Computed values

When tetragonal Sr2Ca4GeO8 in I4/mmm is calculated with vdW-DF3-opt2, the energy of mixing from Ca6GeO8 and Sr6GeO8 in the Fm-3m structure is 36.66 meV/atom. We ran r2SCAN+D3(BJ)-ATM on monoclinic Sr3Ca3GeO8 in C2/m (remark: doubtful: it includes the strain energy of another functional's geometry) and found that its energy of mixing from Ca6GeO8 and Sr6GeO8 in the Fm-3m structure is 33.67 meV/atom.